| Compound | Symmetry | Functional | Correlation contribution to the cohesive energy [eV per atom] |
|---|---|---|---|
| monoclinic Cd$_2$Li$_2$O$_3$ | C2/m, No. 12 | derived from AFQMC on cohesion (with the RPA's size correction) | 1.56 |
| rhombohedral Mg$_3$Li$_2$Si$_2$ | R3m, No. 160 | derived from AFQMC on cohesion (with the RPA's size correction) | 1.19 |
| orthorhombic KGe$_2$N$_3$ | Cmc2$_1$, No. 36 | derived from AFQMC on cohesion (with the RPA's size correction) | 2.20 |
| rhombohedral Ca$_3$GeN$_3$ | R$\bar{3}$, No. 148 | derived from AFQMC on cohesion (with the RPA's size correction) | 2.06 |
| rock-salt SrO | Fm-3m | derived from AFQMC on cohesion (with the RPA's size correction) | 1.89 |
| orthorhombic CdLi$_4$O$_3$ | Imm2, No. 44 | derived from AFQMC on cohesion (with the RPA's size correction) | 1.48 |